| Crystal | Space group | Case | Theory | Remark | Specific surface energy [J/m²] |
|---|---|---|---|---|---|
| GaBaLiP2 | C2/m | (100) surface, 10.8-Å-thick slab | DFT-LDA | doubtful: it includes the strain energy of another functional's geometry | 0.99 |
| SnCuSb | F-43m | (110) surface, 6.9-Å-thick slab | r2SCAN+SOC | - | 0.40 |
| FeVTa2 | Fm-3m | (110) surface, 4.3-Å-thick slab | GGA-PBEsol | - | 2.71 |
| Ag2GeTe3 | Cc | (010) surface, 20.0 Å film | mBEEF | doubtful: it includes the strain energy of another functional's geometry | 0.28 |
| Ru2RhCoAl4 | R3m | (11-20) surface, 8.3 Å film | DFT-LDA | doubtful: it includes the strain energy of another functional's geometry | 2.64 |
| ZrRuAl | Cmcm | (100) surface, 6.1 Å film | GGA-PBEsol | - | 2.21 |
| TaN (tantalum nitride) | I41md | (110) surface, 5.1-Å-thick slab | HSE | - | 3.27 |
| Ba4SbBr5 | C2/m | (110) surface, 4.7-Å-thick slab | GGA-PBEsol | - | 0.28 |
| AuV8 | I4/mmm | (100) surface, 4.4-Å-thick slab | GGA-PBEsol | - | 3.13 |
| BaS3 (barium trisulfide) | Aea2 | (100) surface, 3.4-Å-thick slab | GGA-PBEsol | - | 0.33 |
| Cs2NiCl5 | I4mm | (100) surface, 14.4 Å film | r²SCAN | - | 0.14 |
| RhNb8 | I4/mmm | (110) surface, 6.8-Å-thick slab | DFT-LDA | doubtful: it includes the strain energy of another functional's geometry | 2.91 |
| HCoO2 | R-3m | (11-20) surface, 11.4-Å-thick slab | r2SCAN+rVV10 | - | 2.02 |
| Ir2Si | Fm-3m | (311) surface, 11.8-Å-thick slab | WC | doubtful: it includes the strain energy of another functional's geometry | 2.59 |
| Ti5Zr | P-62m | (10-10) surface, 17.7-Å-thick slab | r2SCAN+rVV10 | doubtful: it includes the strain energy of another functional's geometry | 2.32 |
| InCuY | P-62m | (10-10) surface, 6.4-Å-thick slab | PET-MAD-S 1.6 (machine-learned potential) | - | 1.42 |
| AgNiCaGe | P4/nmm | (101) surface, 11.0-Å-thick slab | HSE | doubtful: it includes the strain energy of another functional's geometry | 0.55 |
| Ti2V2Ir | I4/mmm | (110) surface, 8.6 Å film | BLYP | doubtful: it includes the strain energy of another functional's geometry | 1.87 |
| NiRhY4 | C2/c | (001) surface, 7.6-Å-thick slab | GGA-PBEsol | - | 1.20 |
| BeSiSb2 | I-42d | (110) surface, 10.2-Å-thick slab | HSE | doubtful: it includes the strain energy of another functional's geometry | 0.83 |
| AuRu2Y3 | P4/mmm | (110) surface, 4.8-Å-thick slab | DFT-LDA | doubtful: it includes the strain energy of another functional's geometry | 1.54 |
| UCaBa2O6 | P21/c | (010) surface, 9.1-Å-thick slab | mBEEF | doubtful: it includes the strain energy of another functional's geometry | 1.03 |
| ZnMg2Ba3 | P4/mmm | (101) surface, 11.7-Å-thick slab | MACE-MPA-0 (machine-learned potential) | - | 0.43 |
| NiPt4Co3 | I4/mmm | (100) surface, 5.7-Å-thick slab | EAM (force field) | - | 2.53 |